transition-state theory on r2SCAN+rVV10 predicts that the reaction C6H6O3P* + H* → C6H6 + HO3P* at a full inhibitor layer of phenylphosphonic acid (bound by PhPO3H2 + OH* → PC6H6O3* + H2O; 3.6 per nm²) on amorphous Al2O3 with 7.2 OH per 100 Å² of surface (A = 1.11 nm² per cell) (remark: this method missed its lab check on layers' densities and losses; a higher saddle may lie on the way; one patch of a glass that a learned potential made; the slab has a lower form) has a Arrhenius activation energy of the forward reaction (250 °C) of 2.63 eV, a log10 of the prefactor of the forward reaction in s⁻¹ (250 °C) of 13.2, a log10 of the rate constant of the forward reaction in s⁻¹ (250 °C) of -12.2 and a log10 of the reverse rate constant in s⁻¹ (250 °C) of -16.8.